Calculated properties

A Ga atom (bonded to 4 O; 3.42 Å from the defect) at an O vacancy (charge 0; the missing O was bonded to 3 In and 1 Ga; nearest metals Ga at 1.4 Å, In at 1.9 Å, In at 2.2 Å, In at 2.6 Å and Ga at 3.4 Å) in amorphous InGaZnO4 was studied in r²SCAN (remark: such values missed their lab check; a learned potential made the glass), where its C_Q (e²qQ/h) of ⁷¹Ga equals 16.5 MHz and its EFG asymmetry parameter η equals 0.62.